the transition state of the gas-phase protolysis MoI4 + HN(CH3)2 → Mo(N(CH3)2)I3 + HI, triplet path by ωB97X-D3(BJ) -> bond-forming H···I distance 1.82 Å, Mayer bond order (MBO) of the H–I bond being formed 0.73